CdF6Tl2Zn (P4/mmm, no. 123), under an applied pressure of 6 GPa | B3PW91 (remark: doubtful: the step to a band edge, which was taken from another method's bands, may not hold here) | calculated electronic band gap 5.21 eV
MgCO3 (P321), -2% uniaxial strain along [0001] | LDA | calculated electronic band gap 4.79 eV